[PET-OMAD-S (machine-learned potential)] 3R-copper indium oxide: elastic stiffness c44 = 13.16 GPa, Voigt-Reuss-Hill Poisson ratio ν_VRH = 0.385, v_L (polycrystal) = 5.246 km s⁻¹, transverse acoustic velocity v_T in polycrystalline form = 2.268 km s⁻¹, Debye temperature derived from elastic moduli = 319.2 K